## Y6AsPSb4 [Cmmm]
WC results
remark: doubtful: it includes the strain energy of another functional's geometry
mixing energy relative to Y3PSb2 and Y3AsSb2 in the I4/mmm structure: 0.801 meV per atom